Simulation summary

Calculations on a vacant O site near the interface of the ZrO₂/SiO₂ stack on the (001) face of Si (3.7 Å into the amorphous ZrO2 from interface 3, the second interface of SiO2 with ZrO2, at a site bonded to 3 Zr) with TASK (remark: one site in one model; a metastable level in HSE06; the same calculation in HSE06 missed its lab check) yield a transition level above valence band of Si (+1/0) of 0.43 eV.
With HSE06 hybrid DFT, we obtain for an N vacancy near the interface of Si2N2O on Si(001) (1.4 Å into the amorphous Si2N2O from interface 1, at a site bonded to 3 Si) (remark: one site in one model; one charge is only metastable; this method missed its lab check) a transition level above valence band of Si (+1/0) of 1.77 eV, a transition level below conduction band of Si (+1/0) of -0.65 eV, a transition level above valence band of amorphous Si2N2O (+1/0) of 3.33 eV and a transition level below conduction band of amorphous Si2N2O (+1/0) of 1.68 eV.
Calculations on interstitial O near the interfaces of the Hf₀.₅Zr₀.₅O₂/SiO₂/Si(001) structure (0.7 Å into the amorphous SiO2 from interface 2, the first interface of SiO2 with Hf0.5Zr0.5O2, bonded to 1 Hf + 2 Zr at charge 0, bonded to 1 Hf + 2 Si at charge -2) with r2SCAN meta-GGA (remark: one site in one model; one charge is only metastable; the defect moves or rebonds away from this site; its depth differs with its charge; the same calculation in HSE06 missed its lab check) yield a transition level above valence band of Si (0/-1) of -0.14 eV and a transition level above valence band of Si (0/-2) of -1.59 eV.
With HISS, we obtain for a Si vacancy near the interface of HfO2/SiO2 on Si(001) (4.4 Å into the Si from interface 1, the upper (001) face of Si against SiO2, at a site bonded to 4 Si) (remark: one site in one model; a metastable level in HSE06; a nearby site is lower; a lower state of another sort isn't counted; a broken-symmetry spin state; the same calculation in HSE06 missed its lab check) a transition level above valence band of Si (+1/0) of 0.18 eV.
With TASK, we obtain for an O vacancy near the interface of SiO2 on Si(111) (2.2 Å into the amorphous SiO2 from interface 2, at a site bonded to 2 Si) (remark: one site in one model; one charge is only metastable; the carrier is trapped on other atoms nearby; its rebonding leaves an atom further out short of a bond; the same calculation in HSE06 missed its lab check) a transition level above valence band of Si (+2/+1) of -0.14 eV and a transition level above valence band of Si (+1/0) of -1.17 eV.
With r2SCAN meta-GGA, we obtain for V_Si near the HfO₂/Si(001) interface (1.7 Å into the Si from interface 1, the upper (001) face of Si against HfO2, at a site bonded to 4 Si) (remark: one site in one model; one charge is only metastable; the defect moves or rebonds away from this site; includes a wider rearrangement of the stack; not converged with the cell's size; the same calculation in HSE06 missed its lab check) a transition level above valence band of Si (+1/0) of -0.33 eV and a transition level above valence band of Si (0/-1) of 1.29 eV.
Calculations on an N vacancy with added 2 H near the interface of Si3N4 on Si(001) (2.1 Å into the amorphous Si3N4 from interface 1) with r2SCAN meta-GGA (remark: one site in one model; one charge is only metastable; the passivant doesn't stay bonded at the defect; the same calculation in HSE06 missed its lab check) yield a transition level above valence band of Si (+2/+1) of -1.05 eV.
With HISS, we obtain for interstitial Si near the interface of Si4O5N2 on Si(001) (1.6 Å into the Si from interface 1, bonded to 1 N + 1 O + 1 Si at charge +2, bonded to 2 Si at charge -1) (remark: one site in one model; one charge is only metastable; the defect moves or rebonds away from this site; its depth differs with its charge; the same calculation in HSE06 missed its lab check) a transition level above valence band of Si (+2/0) of -0.08 eV and a transition level above valence band of Si (0/-1) of 2.44 eV.
With TASK, we obtain for V_Si near the Al₂O₃/Si(001) interface (3.0 Å into the Si from interface 2, the lower (001) face of Si against Al2O3, at a site bonded to 4 Si) (remark: one site in one model; a broken-symmetry spin state; the same calculation in HSE06 missed its lab check) a transition level above valence band of Si (0/-1) of 0.47 eV.
Calculations on an O vacancy near the interface of Al2O3/SiO2 on Si(001) (0.9 Å into the amorphous SiO2 from interface 4, the lower (001) face of Si against SiO2, at a site bonded to 2 Si) with TASK (remark: one site in one model; one charge is only metastable; includes a wider rearrangement of the stack; the same calculation in HSE06 missed its lab check) yield a transition level above valence band of Si (+2/0) of -1.32 eV.